[HSE06 ΔSCF on r2SCAN geometries] amorphous In-Ga-Zn oxide (In:Ga:Zn = 1:2:1), In atom (with a share of the trapped electrons; neighbours O at 2.14, 2.20, 2.25, 2.26 and 2.27 Å; nearest metal Ga at 2.81 Å; 2.0 Å from the defect) at an O vacancy holding one H (charge -1; as H on metal; the missing O was bonded to 1 In, 2 Ga and 1 Zn; nearest metals Ga at 1.8 Å, In at 2.0 Å, In at 2.2 Å, Zn at 2.5 Å and In at 3.2 Å) (remark: not checked against measurements; a learned potential made the glass; the structure isn't a minimum in HSE06; metals trap two of the electrons, and in HSE06 such forms are almost never as stable as charge +1; without the cell's charged background, about 0.2 eV higher per unit of positive charge): XPS chemical shift ΔEb of the In 3d level relative to its mean in the defect-free film = -0.57 eV
[r2SCAN ΔSCF on r2SCAN+rVV10 geometries] hydroxyl-terminated wurtzite ZnO(0001) with bridging OH at a surface density of 5.6 nm⁻², surface O atom (bonded to H and 2 Zn; donating an H bond to F; 0.2 Å above the adsorbate-free surface's top heavy atom) beside reacted HF (split into F (on Zn) and H (on O)), adsorbed at a surface density of 0.92 × 10¹⁴ per cm² (remark: its lab check passed, but had no case like this; the slab has an unscreened polarization field; other products may be lower): O 1s final-state shift vs. the substrate line = 0.98 eV
[HSE06 ΔSCF on r2SCAN geometries] InGaZnO4 (P2/m), interstitial F next to interstitial F, Ga and Zn ordered in rows, charge 0, on the O site with 2 Ga at 1.89 to 1.90 Å and 2 Zn at 1.99 to 2.34 Å, atom: F with 1 Ga at 1.90 Å, 2 Zn at 1.93 to 2.38 Å and 1 F at 2.42 Å, part of the defect (remark: such values missed their lab check, which had only other elements): F 1s BE shift referenced to the fluorine-on-oxygen defect with charge +1 = -1.10 eV
[r2SCAN+rVV10] α-In₂Se₃/α-In₂Se₃ bilayer (top layer fourfold side up, bottom layer fourfold side down) undergoing interlayer translation from AbBcA BaCcB to AbBcA CbAaC, layers pressed together at 0.5 GPa, registry given from bottom to top, anions as capital letters (remark: this method missed its lab check; a layer's own planes slip at some shifts, so it may keep its form only by symmetry): shear soliton width (Frenkel-Kontorova model) = 3.11 nm
[transition-state theory on RPBE//r2SCAN+rVV10] alpha-cristobalite SiO₂ (101) surface, single silanol coverage 4.9 /nm², reaction O-Zr(NMe2)3* → O-Zr(NMe2)(NMeCH2)* + HNMe2 (hydrogen transfer between ligands; following O-H* + Zr(NMe2)4 → O-Zr(NMe2)3* + HNMe2; the grafted Zr is bonded to one O and one OH of the surface), 1.63 nm² slab cell (remark: not checked against measurements; a lower path may exist): log10[k(100 °C)/s⁻¹] = -5.3, log10[k(200 °C)/s⁻¹] = -1.6, log10[k(300 °C)/s⁻¹] = 0.8, log10[k(400 °C)/s⁻¹] = 2.5
[ωB97M-V//ωB97X-D3(BJ)] protonolysis reaction SiH₂I₂(g) + N₂H₄(g) → SiHI₂NHNH₂(g) + H₂(g): enthalpy change from reactants to products at 298 K = -60.4 kJ mol⁻¹, reaction free energy ΔG at 100 °C and 1 bar = -46.6 kJ mol⁻¹, reaction free energy ΔG at 200 °C and 1 bar = -42.9 kJ mol⁻¹, reaction free energy ΔG at 300 °C and 1 bar = -39.5 kJ mol⁻¹, reaction free energy ΔG at 400 °C and 1 bar = -36.2 kJ mol⁻¹
[harmonic transition-state theory on RPBE//rev-vdW-DF2] CCHCHCO* → CCCHCO* + H* on Mo(110): log10 kf(200 °C) in s⁻¹ = 2.6, log10 kf(300 °C) in s⁻¹ = 4.5, log10 kf(400 °C) in s⁻¹ = 5.8, log₁₀(k_−1/s⁻¹), reverse step, per site with θ = 1 for each reacting adsorbate, T = 300 °C = 3.8
[optB88-vdW//rev-vdW-DF2] the reaction MoO* → Mo* + O* on Si-terminated Mo3Si(110) (remark: the same calculation in rev-vdW-DF2 missed its lab check; the saddle has no imaginary mode on a rigid slab): activation energy from the adsorbed reactant = 0.92 eV
[r2SCAN on HSE06 geometries] diamond cubic Si, Ru interstitial (Ruᵢ), charge +1, spin 1/2, about D2d symmetry, nucleus: Si with 4 Si at 2.33 to 2.36 Å, 4.8 Å from the atom with the most spin, mean of 4 alike (remark: the isotropic part lacks core polarization): ²⁹Si Fermi contact term = 4.23 MHz, ²⁹Si anisotropic HFCC A_aniso (A∥ = A_iso + 2A_aniso) = 0.20 MHz
[PBEsol ΔSCF on r2SCAN geometries] beta-Si₃N₄, Hf at the Si position (Hf_{Si}), charge 0, atom: N with 2 Si at 1.69 Å and 1 Hf at 1.99 Å, 2.0 Å from the defect (remark: such values missed their lab check): N 1s binding energy shift with respect to the corresponding site in the pristine bulk = -0.81 eV, N 1s binding energy minus its site-averaged value in the defect-free lattice = -0.71 eV
[PBEsol ΔSCF on HSE06 geometries] non-crystalline La₂O₃ layer over a non-crystalline SiO₂ underlayer, O atom (bonded to 2 Si at 1.63 Å with an angle of 155°; 1.0 Å into the amorphous SiO2 from the interface) in a stack (remark: atoms' shifts narrowly missed their lab check; one small model of the interface; includes this model's interface dipole): ΔEB(O 1s) referenced to the average line position inside the a-La₂O₃ layer = 3.24 eV, initial-state (IS) term of the O 1s core-level shift (CLS) with the mean line inside the amorphous La₂O₃ taken as zero = 1.52 eV, O 1s final-state shift vs. the mean BE inside the a-La₂O₃ layer = 1.72 eV
[optB88-vdW//rev-vdW-DF2] CH₃CHO on the Ni/Si-terminated (111) surface of NiSi (remark: the same calculation in rev-vdW-DF2 missed its lab check): E_ads (negative if bound) = -2.07 eV, E_f [CH₄(g)/H₂O(g)/H₂(g) reference] = 0.42 eV
[ωB97M(2)//PBE0-D3(BJ)] the gas-phase reaction AlMe2(dmae) → AlMe2 + dmae, dmae: 2-dimethylaminoethoxo (remark: not checked against measurements): reaction enthalpy for bond cleavage at 298 K = 580.5 kJ mol⁻¹
[r2SCAN meta-GGA] monoclinic HfO2 (P21/c), Ti on Hf's site next to interstitial N, in its lowest form at each charge (remark: not checked against measurements): relaxation volume at charge +2, Fermi level at the top of the valence band = -1.3 Å³, V_rel (q = +2, EF = CBM) = 0.4 Å³
[transition-state theory with Eckart tunneling on ωB97M-V//ωB97X-D3(BJ)] protonolysis reaction WOCl₄(g) + HI(g) → WOCl₃I(g) + HCl(g) (remark: this method missed its lab check on rates): log10(k∞/k_coll) at 100 °C = -11.5, log10(k∞/k_coll) at 200 °C = -9.9, log10(k∞/k_coll) at 300 °C = -8.8, log10(k∞/k_coll) at 400 °C = -8.0
[DFT (PBEsol)] HfO₂ (polar orthorhombic Pca2₁) doped with Be on 3.12% of the cation sublattice and charge-balanced by vacancies on 1.56% of O sites, (001) growth plane, +2% biaxial strain, disorder represented by a single quasi-random Hf₃₁BeO₆₃ supercell (remark: not checked against measurements): a-axis length = 5.334 Å, unit-cell parameter b = 5.133 Å, lattice constant c = 4.974 Å
[a collision-limit estimate on ωB97M-V//PBE0-D3(BJ)] gas-phase reaction TaF5(OH2) → TaF5 + H2O (remark: not checked against measurements): log10 of the upper limit to the high-pressure-limit rate constant (s⁻¹) at 200 °C = 6.9, log10 of the upper limit to the high-pressure-limit rate constant (s⁻¹) at 300 °C = 8.5, log10 of the upper limit to the high-pressure-limit rate constant (s⁻¹) at 400 °C = 9.6
[HSE06 on r2SCAN geometries] non-crystalline In–Ga–Zn oxide with [In]:[Ga]:[Zn] = 3:1:1, In atom (bonded to 6 O; 3.61 Å from the defect) at interstitial H (charge -1; as H on metal; nearest metals In at 1.8 Å, Ga at 1.8 Å, In at 3.1 Å, Ga at 3.1 Å and In at 3.4 Å) (remark: such values missed their lab check, which had only other elements; a learned potential made the glass; usually not the lowest form at this charge): ¹¹⁵In nuclear quadrupole coupling constant (C_Q) = -153 MHz
[r2SCAN+rVV10] bare W(110), NH3 adsorbed on a full inhibitor layer of aniline (bound by aniline → C6H6N* + ½ H2; 2.0 per nm²), 1.48 nm² cell (remark: the reference surface relaxed to a lower form): shortest nitrogen–tungsten distance, from the molecule to the surface = 2.30 Å, shortest hydrogen–nitrogen distance, from the molecule to the surface = 2.10 Å, adsorbate net charge from Bader analysis = 0.04 e
[HSE06 hybrid DFT] α-Al₂O₃ (R3̄c), W interstitial (Wᵢ) (remark: a lower state may be missing; this method missed its lab check): most positive stable charge = 6 e, lowest stable charge state = -2 e
[rev-vdW-DF2//r2SCAN+rVV10] otherwise H-passivated 4H-SiC(0001) surface with bilayer-high steps, reaction SiH4(g) → SiH3* + H* (dissociative adsorption) at two neighbouring atoms of a step's edge (bare C and bare C), 2.62 nm² slab cell (remark: r2SCAN+rVV10 missed its lab check on barriers; a spin crossing wasn't calculated; its electronic state is in doubt): Ea from the adsorbed state = 0.17 eV, ETS relative to separated reactants = -0.06 eV, reverse barrier = 3.80 eV, max(Ej − Ei) over all states i and later states j of the reaction path = 0.17 eV
[binary-encounter-Bethe (BEB) theory on Hartree-Fock orbitals with an ωB97M-V threshold] gaseous ZrCp2Me2, name: bis(cyclopentadienyl)dimethylzirconium (remark: not checked against measurements; Hartree-Fock's electronic state may differ from DFT's): peak total electron-impact ionisation cross-section = 31.8 Å², electron energy at which the ionization cross section peaks = 73 eV
[DFT (PBEsol)] hexagonal Ti (P6₃/mmc), open [11̄00] step on the (0001) surface, vicinal (112̄4), 2.9 Å terraces, step height 1 ML, no reconstruction, avg. of 2 alternating steps, avg. over Ti sites with CN = 9 for r_cut = 3.41 Å: outward relaxation perpendicular to the vicinal surface relative to the bulk-terminated position = -0.17 Å, average relative bond-length change Δd/d_bulk = -1.6 %, centre of gravity of the occupied d states referenced to the Fermi energy = -1.03 eV
[DFT (PBEsol)] Co at the Σ11 [11̄0] symmetric tilt grain boundary with (113) boundary plane in fcc Rh, substitutional solute on the Rh site, 8.35 atoms nm⁻²: moment on the Co solute atom = 1.73 Bohr magnetons